First-principles data

r2SCAN meta-GGA predicts that Sc2FeC2 (space group Pnma, orthorhombic) has a ρλ along the worst axis of 48.6 ×10⁻¹⁶ Ω m² and a current spin polarization of 2 %.
r2SCAN meta-GGA gives Ca5GaAl4Si5 (space group P-6m2, hexagonal) a ρλ along the worst axis of 39.1 ×10⁻¹⁶ Ω m².
r2SCAN meta-GGA predicts that Ca2CuAuN (space group P21/m, monoclinic) has a ρλ along the worst axis of 89.8 ×10⁻¹⁶ Ω m².
r2SCAN meta-GGA predicts that Y2C2Te (space group C2/c, monoclinic) has a ρλ along the worst axis of 140 ×10⁻¹⁶ Ω m².
r2SCAN meta-GGA gives Nb9Te8 (space group P1, triclinic) a ρλ along the worst axis of 174 ×10⁻¹⁶ Ω m².
r2SCAN meta-GGA gives Mg2ZnSi (space group Amm2, orthorhombic) a ρλ along the worst axis of 20.2 ×10⁻¹⁶ Ω m².
r2SCAN meta-GGA gives NbCoSi (space group Pnma, orthorhombic) a ρλ along the worst axis of 66.1 ×10⁻¹⁶ Ω m².
r2SCAN meta-GGA gives Ti2MnAl3 (space group P63/mmc, hexagonal) a ρλ along the worst axis of 45.6 ×10⁻¹⁶ Ω m².
r2SCAN meta-GGA predicts that Zr2Mn3Si (space group P63/mmc) has a ρλ along the worst axis of 43.0 ×10⁻¹⁶ Ω m².
r2SCAN meta-GGA predicts that ScHf3Al8 (space group P3m1, trigonal) has a ρλ along the worst axis of 29.3 ×10⁻¹⁶ Ω m².
r2SCAN meta-GGA predicts that TaNbB (space group Cmcm, orthorhombic) has a ρλ along the worst axis of 15.8 ×10⁻¹⁶ Ω m².
r2SCAN meta-GGA predicts that TcAuAl2 (space group P4/mmm, tetragonal) has a ρλ along the worst axis of 16.9 ×10⁻¹⁶ Ω m².
r2SCAN meta-GGA predicts that Au7ZnIn2Sb2 (space group I4/mmm, tetragonal) has a ρλ along the worst axis of 42.7 ×10⁻¹⁶ Ω m².
r2SCAN meta-GGA predicts that La6GaGe2 (space group Immm) has a ρλ along the worst axis of 84.5 ×10⁻¹⁶ Ω m² and a current spin polarization of -7 %.
r2SCAN meta-GGA predicts that SrHfP2 (space group R3m, rhombohedral) has a ρλ along the worst axis of 238 ×10⁻¹⁶ Ω m².
r2SCAN meta-GGA predicts that Y3Zn9Si2 (space group Immm, orthorhombic) has a ρλ along the worst axis of 25.6 ×10⁻¹⁶ Ω m².
r2SCAN+rVV10 gives BaMnZnP (space group P4/nmm, tetragonal) a ρλ along the worst axis of 72.7 ×10⁻¹⁶ Ω m².
r2SCAN meta-GGA gives Mg5Ag2In2 (space group Cmce, orthorhombic) a ρλ along the worst axis of 16.1 ×10⁻¹⁶ Ω m².
r2SCAN meta-GGA gives Zr2ZnAl (space group P4/mmm, tetragonal) a ρλ along the worst axis of 21.6 ×10⁻¹⁶ Ω m².
r2SCAN meta-GGA gives CaYNi4Si4 (space group P4/mmm, tetragonal) a ρλ along the worst axis of 13.3 ×10⁻¹⁶ Ω m².
r2SCAN meta-GGA gives USnN (space group P4/nmm, tetragonal) a ρλ along the worst axis of 77.0 ×10⁻¹⁶ Ω m² and a current spin polarization of -26 %.
r2SCAN meta-GGA gives NdAgSn (space group P63mc, hexagonal) a ρλ along the worst axis of 164 ×10⁻¹⁶ Ω m².
r2SCAN meta-GGA predicts that Ba6PdAg (space group R-3, rhombohedral) has a ρλ along the worst axis of 59.2 ×10⁻¹⁶ Ω m².
r2SCAN meta-GGA predicts that La2GaGe3 (space group Pmm2, orthorhombic) has a ρλ along the worst axis of 24.0 ×10⁻¹⁶ Ω m².